First-principles data

We ran CCSD(T)//PBE0-D3(BJ) on the gas-phase reaction WCl5(NH2Me) → WCl5 + MeNH2 (remark: spin-orbit coupling is treated only roughly) and found that its enthalpy of bond dissociation at 298 K is 133.1 kJ/mol.
We ran B2GP-PLYP-D3(BJ)//ωB97X-D3(BJ) on dissociative electron capture by gaseous InCl2(AsH3) to give InCl(AsH3) + Cl⁻ (remark: not checked against measurements) and found that its thermochemical onset at 0 K is -1.54 eV.
When an isolated Na⁰–Ge⁰ atom pair (lowest-lying state found, central collision (b = 0), energy in the centre-of-mass frame) is calculated with scalar-relativistic r²SCAN (remark: not checked against measurements), the minimum approach distance at an energy of 1000 eV is 0.4434 Å and the minimum approach distance at an energy of 3000 eV is 0.2922 Å.
When an Al atom (bonded to 3 C, and to 2 Ni and Al of the surface) of intact adsorbed AlMe3 on clean (110) surface of NiAl (θ = 1.08 nm⁻²) is calculated with r²SCAN on r²SCAN+rVV10 geometries, the initial-state Bader charge of Al (no core hole) is 2.14 e, the Bader atomic charge q(Al) in the core-hole final state, hole charge counted is 1.55 e and the Bader electrons gained by the adsorbate upon core-hole creation (overestimates the charge transfer) is 1.13.